DFT results

## amorphous Si42C10O64 cell representing H-free SiOC with 9 at.% C, one CH4 molecule
PBE0-D3(BJ) on r2SCAN+rVV10 geometries results
remark: not checked against measurements; the glass is a bond-switching model
energy of solution at the energetically preferred site (w.r.t. the free gas, negative means bound, median of 5 model cells): -0.37 eV

## AlN (amorphous), one Kr atom
rev-vdW-DF2 on r2SCAN+rVV10 geometries results
remark: not checked against measurements; a learned potential made the glass
energy of solution at the energetically preferred site (w.r.t. the free gas, negative means bound, median of 5 model cells): 3.96 eV

## amorphous SiOCN with 11 at.% H (Si40O40N18C10H14 model), one Ar atom
r2SCAN+rVV10 results
remark: not checked against measurements; the glass is a bond-switching model
energy of solution at the energetically preferred site (w.r.t. the free gas, negative means bound, median of 5 model cells): -0.28 eV
dissolution energy at the most favorable site including zero-point energy (referenced to the free gas, negative for binding, median across 5 cells): -0.27 eV

## hydrogenated amorphous Si network (H12Si108) in which 10% of the atoms are H, one H2O molecule
r2SCAN on r2SCAN+rVV10 geometries results
remark: not checked against measurements; a learned potential made the glass; for the intact gas, which may also react with the glass
energy of solution at the energetically preferred site (w.r.t. the free gas, negative means bound, median of 5 model cells): -0.30 eV

## Nb2O5 (amorphous), one Ne atom
PBE0-D3(BJ) on r2SCAN+rVV10 geometries results
remark: not checked against measurements; a learned potential made the glass
energy of solution at the energetically preferred site (w.r.t. the free gas, negative means bound, median of 5 model cells): -0.03 eV

## Si2N2O (amorphous), one triplet O2 molecule
r2SCAN+rVV10 results
remark: not checked against measurements; a learned potential made the glass; the search can miss sites where the gas takes an electron or reacts
energy of solution at the energetically preferred site (w.r.t. the free gas, negative means bound, median of 5 model cells): -0.03 eV
dissolution energy at the most favorable site including zero-point energy (referenced to the free gas, negative for binding, median across 5 cells): 0.01 eV

## OSG network (SiCOH) of composition Si27C18O45H54 with 1.5 silicon atoms per CH3 group, one NH3 molecule
r2SCAN+rVV10 results
remark: not checked against measurements; the glass is a bond-switching model
energy of solution at the energetically preferred site (w.r.t. the free gas, negative means bound, median of 5 model cells): -0.41 eV
dissolution energy at the most favorable site including zero-point energy (referenced to the free gas, negative for binding, median across 5 cells): -0.35 eV

## hydrogenated a-SiC containing 42 atom % H (Si40C44H60 supercell), one CH4 molecule
r2SCAN on r2SCAN+rVV10 geometries results
remark: not checked against measurements; the glass is a bond-switching model
energy of solution at the energetically preferred site (w.r.t. the free gas, negative means bound, median of 5 model cells): 0.38 eV

## SiO2 (amorphous), one triplet O2 molecule
PBE0-D3(BJ) on r2SCAN+rVV10 geometries results
remark: not checked against measurements; a learned potential made the glass; the search can miss sites where the gas takes an electron or reacts
energy of solution at the energetically preferred site (w.r.t. the free gas, negative means bound, median of 5 model cells): -0.22 eV

## amorphous hydrogenated silicon carbonitride (a-SiCN:H) containing 39 at.% hydrogen (Si36N22C28H54 model), one H2O molecule
rev-vdW-DF2 on r2SCAN+rVV10 geometries results
remark: not checked against measurements; the glass is a bond-switching model; for the intact gas, which may also react with the glass
energy of solution at the energetically preferred site (w.r.t. the free gas, negative means bound, median of 5 model cells): -0.54 eV

## amorphous Al3O3N, one He atom
r2SCAN on r2SCAN+rVV10 geometries results
remark: not checked against measurements; a learned potential made the glass
energy of solution at the energetically preferred site (w.r.t. the free gas, negative means bound, median of 5 model cells): 0.39 eV

## HfO2 (amorphous), one H2 molecule
r2SCAN on r2SCAN+rVV10 geometries results
remark: not checked against measurements; a learned potential made the glass; for the intact gas, which may also react with the glass
energy of solution at the energetically preferred site (w.r.t. the free gas, negative means bound, median of 5 model cells): 0.34 eV

## organosilicate glass (SiCOH) with one methyl group to each Si (modelled as Si22C22O33H66), one HCl molecule
r2SCAN on r2SCAN+rVV10 geometries results
remark: not checked against measurements; the glass is a bond-switching model
energy of solution at the energetically preferred site (w.r.t. the free gas, negative means bound, median of 5 model cells): -0.22 eV

## PSG with a 1:8 P:Si atomic ratio (modeled as Si32P4O74), one HCl molecule
rev-vdW-DF2 on r2SCAN+rVV10 geometries results
remark: not checked against measurements; the glass is a bond-switching model; for the intact gas, which may also react with the glass
energy of solution at the energetically preferred site (w.r.t. the free gas, negative means bound, median of 5 model cells): -0.43 eV

## Y2O3 (amorphous), one H2O molecule
PBE0-D3(BJ) on r2SCAN+rVV10 geometries results
remark: not checked against measurements; a learned potential made the glass; for the intact gas, which may also react with the glass
energy of solution at the energetically preferred site (w.r.t. the free gas, negative means bound, median of 5 model cells): -1.04 eV

## amorphous Si36F8O68 representing fluorosilicate glass (SiOF) with 7 at.% F, one HF molecule
rev-vdW-DF2 on r2SCAN+rVV10 geometries results
remark: not checked against measurements; the glass is a bond-switching model
energy of solution at the energetically preferred site (w.r.t. the free gas, negative means bound, median of 5 model cells): -0.37 eV